Computed values

intermetallic Ti₃MoAl₄ (C2, monoclinic)
functional: r2SCAN+SOC
remark: doubtful: it includes the strain energy of another functional's geometry
ΔEf: -0.32 eV per atom